With r2SCAN+rVV10, we obtain for hexagonal NbSe₂ (0001) grown on tetragonal TaRu (101) a work of separation per unit area of 2.29 J m-2, a minimum interfacial distance of 2.48 Å and a contact potential of 1.09 eV.

With r2SCAN+rVV10, we obtain for WC-type ZrTe (101̄0) grown on cubic CaO (100) (remark: this method failed a lab check: work of separation) a work of separation per unit area of 0.348 J m-2.

Calculations on face-centered cubic Pt (100) grown on orthorhombic SrZrO₃ (101) with r2SCAN+rVV10 (remark: this method failed a lab check: work of separation) yield a work of separation per unit area of 1.72 J m-2.

With r2SCAN+rVV10, we obtain for face-centered cubic Pt (111) grown on cubic TiRu (111) a work of separation per unit area of 5.51 J m-2, a minimum interfacial distance of 2.47 Å and a contact potential of 2.29 eV.

Calculations on I4/mmm WSi2(001) on P63mc GaN(10-10) with r2SCAN+rVV10 (remark: this method failed a lab check: work of separation) yield a work of separation per unit area of 2.92 J m-2.

With r2SCAN+rVV10 with HSE06 band edges, we obtain for the trigonal BeF₂ (011̄1)/tetragonal SnO₂ (100) heterojunction, lattice match 2 a VBM of BeF₂ relative to SnO₂ of -2.02 eV and a CBM of BeF₂ relative to SnO₂ of 6.19 eV.

Calculations on body-centered cubic K (100) grown on cubic KMgF₃ (100) with r2SCAN+rVV10 (remark: this method failed a lab check: work of separation) yield a work of separation per unit area of 0.267 J m-2.

Calculations on CdI2-type PdTe₂ (0001) on orthorhombic MoO₃ (100) with r2SCAN+rVV10 with HSE06 band edges (remark: this method failed a lab check: a barrier's change between two metals on one substrate) yield an n-type SBH of 0.271 eV and a p-type SBH of 2.93 eV.